Calculated properties

Compound; Case; Method; Remark; Initial-state ΔBE(Zn 1s) vs. the Zn mean in the defect-free film [eV]
a-InGaZnO4 (cooling rate 270 K/ps); "Zn atom (neighbours O at 1.88, 1.95, 2.02 and 2.17 Å; nearest metal Ga at 2.83 Å), undefected host, quenched structure no. 1"; r2SCAN; "not checked against measurements; a learned potential made the glass"; 0.20